DFT results

| crystal | space group | functional | average distance from Ba to its 7 nearest neighbors [Å] |
|---|---|---|---|
| BaScTe3 | C2/m | GGA-PBEsol | 3.512 |